DFT results

compound  space group  method  remark  bulk modulus [GPa]
triclinic C14H10Bi4  P-1  rVV10  doubtful: the k-mesh, or the interpolation on it, may be too coarse  19